Computed values

AgBiPdF6 (space group P4_2nm, no. 102) / r²SCAN / 4d orbital population per Ag atom (occupied states) 9.9 / occupied Ag 4d band centre relative to the VBM -0.92 eV / 6s orbital population per Bi atom (occupied states) 1.9 / occupied Bi 6s band centre relative to the VBM -8.69 eV / 6p orbital population per Bi atom (occupied states) 0.9 / occupied Bi 6p band centre relative to the VBM -5.51 eV
Cs2LiLuAs2 (space group Ibam, no. 72) / r2SCAN+rVV10 / 5p orbital population per Cs atom (occupied states) 5.9 / occupied Cs 5p band centre relative to the VBM -9.51 eV / 5d orbital population per Lu atom (occupied states) 2.0 / 4f orbital population per Lu atom (occupied states) 14 / occupied Lu 4f band centre relative to the VBM -4.32 eV / 4s orbital population per As atom (occupied states) 1.6
NbCuAl (space group Amm2, no. 38) / r²SCAN / 4d orbital population per Nb atom (occupied states) 4.4 / centre of gravity of the occupied Nb 4d states with respect to the Fermi energy -1.62 eV / 3d orbital population per Cu atom (occupied states) 9.7 / centre of gravity of the occupied Cu 3d states with respect to the Fermi energy -3.37 eV / 3p orbital population per Al atom (occupied states) 2.4 / centre of gravity of the occupied Al 3p states with respect to the Fermi energy -3.34 eV
ThGeN (space group P2_1/m, no. 11) / r²SCAN / 4p orbital population per Ge atom (occupied states) 2.7 / centre of gravity of the occupied Ge 4p states with respect to the Fermi energy -2.51 eV / 2p orbital population per N atom (occupied states) 3.8 / centre of gravity of the occupied N 2p states with respect to the Fermi energy -2.73 eV
Cs2BeO2 (space group C2/m) / r²SCAN / 5p orbital population per Cs atom (occupied states) 5.9 / occupied Cs 5p band centre relative to the VBM -8.01 eV / 2p orbital population per O atom (occupied states) 5.2 / occupied O 2p band centre relative to the VBM -1.36 eV
CaSiTeO6 (space group P312) / r²SCAN / 2p orbital population per O atom (occupied states) 5.1 / occupied O 2p band centre relative to the VBM -2.19 eV
YAgSnTe3 (space group Cmcm) / r2SCAN+rVV10 / 4d orbital population per Ag atom (occupied states) 9.8 / occupied Ag 4d band centre relative to the VBM -4.58 eV / 4d orbital population per Y atom (occupied states) 1.9 / 5s orbital population per Sn atom (occupied states) 1.9 / occupied Sn 5s band centre relative to the VBM -6.30 eV / 5p orbital population per Sn atom (occupied states) 1.7
CoNi14Cu (space group Amm2, no. 38) / r²SCAN / 3d orbital population per Co atom (occupied states) 7.7 / centre of gravity of the occupied Co 3d states with respect to the Fermi energy -3.02 eV / 3d orbital population per Ni atom (occupied states) 8.8 / centre of gravity of the occupied Ni 3d states with respect to the Fermi energy -2.33 eV / 3d orbital population per Cu atom (occupied states) 9.7 / centre of gravity of the occupied Cu 3d states with respect to the Fermi energy -3.21 eV